Simulation summary

1. Mg$_{2}$OS (space group I$\bar{4}$2d): DFT (r2SCAN) effective mass of electrons 0.29 m_e
2. double perovskite Sr$_{2}$CoNbO$_{6}$ (space group Fm$\bar{3}$m): DFT-LDA (remark: doubtful) effective mass of electrons 0.45 m_e
3. Ti$_{2}$Si$_{5}$C$_{7}$ (space group R3m): GFN1-xTB (tight binding) effective mass of electrons 1.19 m_e
4. Tl4MnSnF12 (space group R-3m), -1% biaxial strain in the (0001) plane: DFT (r2SCAN) effective mass of electrons 4.49 m_e
5. C$_{5}$H$_{5}$ClISb (space group P2$_{1}$/m): DFT-LDA effective mass of electrons 1.01 m_e
6. Cs$_{2}$InCl$_{5}$ (space group P4/mmm), +1% [100] uniaxial strain: DFT-LDA (remark: doubtful: the pseudopotential, basis or grid may have caused an error) effective mass of electrons 1.03 m_e
7. ordered Ga$_{0.8}$Al$_{0.2}$As$_{0.2}$P$_{0.8}$ (space group Imm2), under +2.25% shear between [100] and [010]: DFT (PBEsol) (remark: doubtful) effective mass of electrons 0.40 m_e
8. Ba$_{2}$PbS$_{3}$ (space group P$\bar{3}$m1): r²SCAN+D3(BJ) effective mass of electrons 0.39 m_e
9. Cs3SO4H (space group P-43m): MN12-SX effective mass of electrons 0.63 m_e
10. YAgSe2 (space group P-421m): DFT (r2SCAN) effective mass of electrons 0.38 m_e
11. SnAsO$_{4}$F (space group C2/m): DFT (r2SCAN) effective mass of electrons 0.42 m_e
12. La$_{2}$Te$_{2}$S (space group R$\bar{3}$m): rev-vdW-DF2 effective mass of electrons 0.51 m_e
13. C$_{3}$H$_{5}$NS$_{2}$ (space group P$\bar{1}$), external pressure of 6 GPa: HSE06+D3 effective mass of electrons 1.90 m_e
14. Mg$_{2}$Al$_{2}$Se$_{5}$ (space group P$\bar{3}$m1), under +1.5% shear between [1$\bar{1}$00] and [0001]: r²SCAN+D3(BJ) effective mass of electrons 0.21 m_e
15. Tl$_{5}$HF$_{4}$ (space group C2/m): DFT (r2SCAN) (remark: doubtful) effective mass of electrons 0.46 m_e
16. Pb$_{2}$Hf$_{2}$ZrO$_{8}$ (space group C2/m): WC (remark: doubtful) effective mass of electrons 1.04 m_e
17. SrLa2Nb2O9 (space group I4/mmm): DFT (r2SCAN) effective mass of electrons 0.45 m_e
18. C$_{3}$H$_{5}$NTe$_{2}$ (space group P$\bar{1}$), external pressure of 4 GPa: r²SCAN+D3(BJ) effective mass of electrons 1.23 m_e
19. SrAl$_{2}$O$_{4}$ (space group Ama2): DFT (r2SCAN) effective mass of electrons 0.46 m_e
20. B$_{5}$AlN$_{4}$P$_{2}$ (space group R3), biaxial ε$_{∥}$ = +1%, (0001) plane: rSCAN effective mass of electrons 0.73 m_e
21. cubic pyrochlore Ca$_{2}$Ta$_{2}$O$_{7}$, uniaxial [110] strain of +1%, laterally clamped: DFT (PBEsol) effective mass of electrons 0.70 m_e
22. Cs2CoSeSF (space group Cm): DFT-LDA (remark: doubtful) effective mass of electrons 0.83 m_e
23. NiTa2Cl12 (space group P-1), -3.6% uniaxial strain along [100]: r²SCAN+rVV10 (remark: doubtful) effective mass of electrons 3.79 m_e
24. NaLaSi$_{2}$O$_{6}$ (space group P4/mmm): revTPSS effective mass of electrons 0.36 m_e